Computed values

compound & system & functional & remark & quadrupole coupling C_Q of ⁶⁷Zn [MHz] & field-gradient asymmetry η \\
\hline
amorphous InGaZnO₄ & Zn atom (bonded to 5 O; 3.70 Å from the defect) at interstitial H (charge +1; as a hydroxyl; nearest metals Zn at 2.2 Å, In at 2.5 Å, In at 2.6 Å, Ga at 2.6 Å and In at 2.7 Å) & r2SCAN & such values missed their lab check; a learned potential made the glass & -15.5 & 0.46 \\